Computed values

Task: estimate the DFT-r2SCAN result for Pd on Ta's site in ferroelectric LiTaO3 in R3c (remark: this charge state isn't settled).
Answer: d_min(Pd–O), q = +3 1.91 Å and palladium displacement from the lattice site in the +3 charge state 0.25 Å

Q: What does LAK on r2SCAN geometries give for AlN:O (P63mc, [O] = 1.3×10²¹ cm⁻³, 2.78% of N sites) (periodic array of neutral dopants, at the undoped r2SCAN lattice, no spin-orbit coupling) (remark: the same calculation in HSE06 missed its lab check)?
A: The theoretical Δ(EC − EV) on doping for the host-like band edges is -0.263 eV.

Q: What does HSE06 on r2SCAN geometries give for an O atom (bonded to 1 In and 2 Ga at 1.81 to 2.07 Å) in amorphous In-Ga-Zn oxide (In:Ga:Zn = 1:4:1) (defect-free, quenched sample 5) (remark: such values missed their lab check; a learned potential made the glass)?
A: The C_Q(¹⁷O) is 4.93 MHz.

Task: estimate the PBE0-D3(BJ)//ωB97X-D3(BJ) result for the gas-phase dissociation Te(NH2)(OtBu) → Te(OtBu) + NH2 (remark: not checked against measurements).
Answer: BDE at 0 K 2.35 eV